Relaxed structures from a DFT study of the ligand transfer F* + HCOOH → HCOO* + HF, which hands HCOO to a top Si atom (originally bonded to 3 O and 1 F) on α-cristobalite SiO2(101) with 4.9 F per nm²

They can include metastable forms and reference structures, such as a clean host or a free molecule. Learned potentials proposed many of the starting structures, and made any amorphous part.

A slab (CF8H10O58Si32), relaxed in r2SCAN+rVV10 with the first 40 atoms held:
109
Lattice="12.8567 0 0 -2.0524 12.6918 0 0 0 22.5" pbc="T T F"
H 7.08 2.814 6
H 3.353 5.987 6
H -0.375 9.16 6
H 8.755 12.333 6
H 1.73 0.184 6.474
H 10.859 3.357 6.474
H 7.132 6.53 6.474
H 3.405 9.703 6.474
O 5.86 1.102 7.332
O 2.133 4.275 7.332
O 11.262 7.448 7.332
O 7.535 10.621 7.332
Si 6.589 2.542 7.355
Si 2.862 5.715 7.355
Si -0.866 8.888 7.355
Si 8.264 12.061 7.355
Si 2.254 0.295 7.843
O 9.267 0.518 7.774
Si 11.383 3.467 7.843
O 5.539 3.691 7.774
Si 7.656 6.64 7.843
O 1.812 6.864 7.774
Si 3.929 9.813 7.843
O 10.941 10.037 7.774
O 0 2.816 7.898
O 9.129 5.989 7.898
O 5.402 9.162 7.898
O 1.675 12.335 7.898
Si 5.232 0.017 8.345
O 2.383 1.84 8.29
Si 1.505 3.19 8.345
O 11.512 5.013 8.29
Si 10.634 6.363 8.345
O 7.785 8.186 8.29
Si 6.907 9.536 8.345
O 4.058 11.358 8.29
O 7.806 2.577 8.414
O 4.078 5.75 8.414
O 0.351 8.923 8.414
O 9.481 12.096 8.414
Si 9.104 1.719 8.845
Si 5.376 4.893 8.845
Si 1.649 8.065 8.845
Si 10.779 11.237 8.845
O 10.408 2.674 8.866
O 6.681 5.846 8.865
O 2.953 9.019 8.865
O -0.775 12.193 8.866
O 5.249 0.654 9.834
O 1.535 3.824 9.829
O 10.679 6.994 9.834
O 6.935 10.149 9.84
O 8.909 1.118 10.329
O 5.176 4.299 10.329
O 1.438 7.473 10.329
O 10.581 10.639 10.33
Si 4.72 0.333 11.326
O 0.265 2.078 11.298
Si 1.003 3.516 11.319
O 9.435 5.244 11.306
Si 10.147 6.693 11.326
O 5.712 8.388 11.343
Si 6.41 9.842 11.336
O 1.959 11.573 11.284
Si 9.53 1.249 11.816
O 3.642 1.433 11.805
O 7.302 3.782 11.825
Si 5.814 4.408 11.811
O -0.044 4.657 11.766
O 3.555 6.954 11.813
Si 2.083 7.601 11.808
O 9.089 7.83 11.76
Si -1.648 10.774 11.814
O 5.35 10.979 11.767
O 11.003 0.592 11.872
O -0.175 10.117 11.862
O -1.507 12.325 12.244
Si 12.51 0.969 12.293
O 9.678 2.797 12.253
Si 8.797 4.141 12.288
O 5.921 5.944 12.291
Si 5.043 7.289 12.323
O 2.221 9.147 12.255
Si 1.333 10.483 12.289
O 5.95 0.368 12.369
O 2.235 3.543 12.355
O 11.363 6.732 12.387
O 7.642 9.911 12.378
O 8.555 0.456 12.821
Si 3.528 2.703 12.801
O 4.895 3.531 12.792
Si -0.19 5.884 12.803
O 1.109 6.825 12.826
Si 8.934 9.053 12.804
O 10.244 9.985 12.831
Si 5.195 12.211 12.798
F 1.356 11.08 13.745
F 12.547 1.551 13.754
F 8.805 4.717 13.751
F 5.038 7.89 13.774
F 8.722 8.487 14.249
F 4.982 11.66 14.25
F 3.287 2.175 14.273
F -0.38 5.324 14.257
O 3.312 5.274 14.457
C 2.711 5.298 15.501
H 2.634 3.436 15.713
H 2.392 6.215 16.013
O 2.339 4.227 16.196

A slab (CF8H10O58Si32), relaxed in r2SCAN+rVV10 with the first 40 atoms held:
109
Lattice="12.8567 0 0 -2.0524 12.6918 0 0 0 22.5" pbc="T T F"
H 7.08 2.814 6
H 3.353 5.987 6
H -0.375 9.16 6
H 8.755 12.333 6
H 1.73 0.184 6.474
H 10.859 3.357 6.474
H 7.132 6.53 6.474
H 3.405 9.703 6.474
O 5.86 1.102 7.332
O 2.133 4.275 7.332
O 11.262 7.448 7.332
O 7.535 10.621 7.332
Si 6.589 2.542 7.355
Si 2.862 5.715 7.355
Si -0.866 8.888 7.355
Si 8.264 12.061 7.355
Si 2.254 0.295 7.843
O 9.267 0.518 7.774
Si 11.383 3.467 7.843
O 5.539 3.691 7.774
Si 7.656 6.64 7.843
O 1.812 6.864 7.774
Si 3.929 9.813 7.843
O 10.941 10.037 7.774
O 0 2.816 7.898
O 9.129 5.989 7.898
O 5.402 9.162 7.898
O 1.675 12.335 7.898
Si 5.232 0.017 8.345
O 2.383 1.84 8.29
Si 1.505 3.19 8.345
O 11.512 5.013 8.29
Si 10.634 6.363 8.345
O 7.785 8.186 8.29
Si 6.907 9.536 8.345
O 4.058 11.358 8.29
O 7.806 2.577 8.414
O 4.078 5.75 8.414
O 0.351 8.923 8.414
O 9.481 12.096 8.414
Si 9.103 1.718 8.846
Si 5.377 4.893 8.842
Si 1.649 8.065 8.845
Si 10.778 11.237 8.845
O 10.407 2.673 8.865
O 6.681 5.846 8.865
O 2.953 9.019 8.865
O -0.775 12.193 8.865
O 5.269 0.645 9.832
O 1.54 3.809 9.84
O 10.661 6.988 9.835
O 6.938 10.17 9.831
O 8.897 1.126 10.331
O 5.173 4.301 10.327
O 1.446 7.472 10.331
O 10.576 10.644 10.33
Si 4.696 0.365 11.312
O 0.204 2.114 11.309
Si 0.966 3.539 11.324
O 9.359 5.289 11.333
Si 10.105 6.723 11.326
O 5.62 8.473 11.304
Si 6.371 9.905 11.318
O 1.878 11.633 11.292
O 3.661 1.541 11.707
O -0.063 4.712 11.727
O 9.063 7.886 11.728
O 5.336 11.072 11.721
Si 9.494 1.277 11.827
Si 5.78 4.47 11.815
Si 2.052 7.631 11.823
Si -1.682 10.802 11.825
O 10.963 0.612 11.905
O 7.244 3.799 11.894
O 3.521 6.971 11.896
O -0.215 10.136 11.907
O 9.645 2.832 12.238
O 5.929 6.024 12.222
O 2.193 9.188 12.231
O -1.535 12.359 12.231
Si 12.472 0.995 12.307
Si 8.753 4.167 12.314
Si 5.031 7.356 12.303
Si 1.297 10.52 12.3
O 5.885 0.385 12.397
O 2.163 3.55 12.411
O 11.319 6.761 12.386
O 7.58 9.929 12.386
O 8.505 0.516 12.84
Si 3.501 2.737 12.776
O 4.778 3.708 12.82
Si -0.231 5.913 12.795
O 1.067 6.86 12.835
Si 8.888 9.086 12.796
O 10.183 10.038 12.835
Si 5.156 12.257 12.811
F 12.522 1.566 13.771
F 8.786 4.715 13.788
F 5.077 7.928 13.764
F 1.355 11.104 13.759
F 3.377 2.12 14.22
F -0.439 5.315 14.227
F 8.685 8.49 14.229
F 4.964 11.62 14.227
O 6.457 1.817 14.916
H 5.493 1.863 15.032
C 7.001 2.736 15.738
H 8.096 2.709 15.651
O 6.378 3.469 16.448

A slab (CF8H10O58Si32), relaxed in r2SCAN+rVV10 with the first 40 atoms held:
109
Lattice="12.8567 0 0 -2.0524 12.6918 0 0 0 22.5" pbc="T T F"
H 7.08 2.814 6
H 3.353 5.987 6
H -0.375 9.16 6
H 8.755 12.333 6
H 1.73 0.184 6.474
H 10.859 3.357 6.474
H 7.132 6.53 6.474
H 3.405 9.703 6.474
O 5.86 1.102 7.332
O 2.133 4.275 7.332
O 11.262 7.448 7.332
O 7.535 10.621 7.332
Si 6.589 2.542 7.355
Si 2.862 5.715 7.355
Si -0.866 8.888 7.355
Si 8.264 12.061 7.355
Si 2.254 0.295 7.843
O 9.267 0.518 7.774
Si 11.383 3.467 7.843
O 5.539 3.691 7.774
Si 7.656 6.64 7.843
O 1.812 6.864 7.774
Si 3.929 9.813 7.843
O 10.941 10.037 7.774
O 0 2.816 7.898
O 9.129 5.989 7.898
O 5.402 9.162 7.898
O 1.675 12.335 7.898
Si 5.232 0.017 8.345
O 2.383 1.84 8.29
Si 1.505 3.19 8.345
O 11.512 5.013 8.29
Si 10.634 6.363 8.345
O 7.785 8.186 8.29
Si 6.907 9.536 8.345
O 4.058 11.358 8.29
O 7.806 2.577 8.414
O 4.078 5.75 8.414
O 0.351 8.923 8.414
O 9.481 12.096 8.414
Si 9.104 1.719 8.845
Si 5.376 4.891 8.846
Si 1.649 8.064 8.845
Si 10.779 11.237 8.846
O 10.407 2.674 8.866
O 6.68 5.846 8.866
O 2.953 9.02 8.865
O -0.774 12.193 8.865
O 5.257 0.654 9.829
O 1.539 3.821 9.832
O 10.666 6.99 9.834
O 6.934 10.167 9.834
O 8.905 1.125 10.33
O 5.174 4.297 10.331
O 1.451 7.469 10.33
O 10.581 10.643 10.332
Si 4.71 0.377 11.32
O 0.257 2.113 11.325
Si 0.995 3.55 11.326
O 9.376 5.283 11.328
Si 10.119 6.718 11.326
O 5.653 8.452 11.321
Si 6.392 9.888 11.327
O 1.916 11.634 11.318
O 3.673 1.535 11.744
O -0.051 4.707 11.735
O 9.076 7.876 11.736
Si 9.527 1.276 11.816
Si 5.79 4.448 11.819
Si 2.067 7.625 11.818
Si -1.661 10.797 11.82
O 5.344 11.037 11.755
O 10.999 0.621 11.874
O 7.261 3.787 11.878
O 3.537 6.963 11.884
O -0.19 10.134 11.886
O 9.664 2.83 12.236
O 5.941 6.003 12.235
O 2.215 9.181 12.226
O -1.512 12.35 12.233
Si 12.504 0.993 12.308
Si 8.766 4.16 12.305
Si 5.044 7.335 12.307
Si 1.317 10.512 12.304
O 5.937 0.412 12.364
O 2.212 3.594 12.382
O 11.336 6.758 12.384
O 7.61 9.931 12.383
O 8.552 0.494 12.83
Si 3.511 2.74 12.807
O 4.812 3.685 12.842
Si -0.215 5.911 12.799
O 1.084 6.858 12.835
Si 8.914 9.082 12.798
O 10.215 10.025 12.835
Si 5.185 12.265 12.79
F 12.531 1.551 13.776
F 8.787 4.715 13.778
F 5.078 7.897 13.775
F 1.358 11.072 13.773
F 3.287 2.159 14.243
F -0.423 5.324 14.235
F 8.703 8.493 14.234
F 4.964 11.704 14.244
O 6.492 1.733 15.135
H 6.634 0.854 15.524
H 7.04 3.629 15.49
C 7.192 2.613 15.878
O 7.876 2.324 16.815

A slab (CF7H9O58Si32), relaxed in r2SCAN+rVV10 with the first 40 atoms held:
107
Lattice="12.8567 0 0 -2.0524 12.6918 0 0 0 22.5" pbc="T T F"
H 7.08 2.814 6
H 3.353 5.987 6
H -0.375 9.16 6
H 8.755 12.333 6
H 1.73 0.184 6.474
H 10.859 3.357 6.474
H 7.132 6.53 6.474
H 3.405 9.703 6.474
O 5.86 1.102 7.332
O 2.133 4.275 7.332
O 11.262 7.448 7.332
O 7.535 10.621 7.332
Si 6.589 2.542 7.355
Si 2.862 5.715 7.355
Si -0.866 8.888 7.355
Si 8.264 12.061 7.355
Si 2.254 0.295 7.843
O 9.267 0.518 7.774
Si 11.383 3.467 7.843
O 5.539 3.691 7.774
Si 7.656 6.64 7.843
O 1.812 6.864 7.774
Si 3.929 9.813 7.843
O 10.941 10.037 7.774
O 0 2.816 7.898
O 9.129 5.989 7.898
O 5.402 9.162 7.898
O 1.675 12.335 7.898
Si 5.232 0.017 8.345
O 2.383 1.84 8.29
Si 1.505 3.19 8.345
O 11.512 5.013 8.29
Si 10.634 6.363 8.345
O 7.785 8.186 8.29
Si 6.907 9.536 8.345
O 4.058 11.358 8.29
O 7.806 2.577 8.414
O 4.078 5.75 8.414
O 0.351 8.923 8.414
O 9.481 12.096 8.414
Si 9.104 1.719 8.845
Si 5.376 4.892 8.846
Si 1.649 8.064 8.846
Si 10.779 11.238 8.844
O 10.407 2.674 8.866
O 6.68 5.846 8.865
O 2.953 9.02 8.865
O -0.774 12.193 8.866
O 5.26 0.647 9.833
O 1.53 3.828 9.827
O 10.667 6.992 9.833
O 6.936 10.164 9.834
O 8.91 1.124 10.332
O 5.174 4.298 10.331
O 1.449 7.472 10.332
O 10.577 10.643 10.33
Si 4.708 0.373 11.325
O 0.238 2.114 11.312
Si 0.98 3.551 11.317
O 9.372 5.286 11.321
Si 10.116 6.72 11.324
O 5.646 8.451 11.322
Si 6.385 9.887 11.325
O 1.917 11.628 11.322
O 3.662 1.527 11.74
O -0.065 4.705 11.735
O 9.073 7.88 11.732
O 5.341 11.046 11.737
Si 9.517 1.28 11.823
Si 5.787 4.447 11.821
Si 2.06 7.622 11.823
Si -1.665 10.798 11.818
O 10.988 0.622 11.904
O 7.261 3.791 11.881
O 3.531 6.963 11.887
O -0.196 10.135 11.886
O 9.661 2.834 12.237
O 5.929 6 12.241
O 2.206 9.177 12.237
O -1.517 12.353 12.229
Si 12.501 0.996 12.305
Si 8.766 4.168 12.307
Si 5.037 7.335 12.313
Si 1.311 10.51 12.309
O 5.927 0.413 12.381
O 2.201 3.589 12.365
O 11.328 6.759 12.387
O 7.601 9.931 12.384
O 8.532 0.506 12.834
Si 3.498 2.739 12.797
O 4.815 3.659 12.832
Si -0.224 5.908 12.801
O 1.074 6.855 12.835
Si 8.907 9.084 12.795
O 10.207 10.031 12.835
Si 5.178 12.255 12.794
F 12.561 1.561 13.773
F 8.797 4.73 13.774
F 5.075 7.906 13.776
F 1.342 11.074 13.776
F -0.439 5.317 14.235
F 8.702 8.497 14.233
F 4.967 11.674 14.235
O 3.261 2.03 14.268
O 2.919 3.983 15.337
C 2.978 2.789 15.355
H 2.816 2.155 16.234
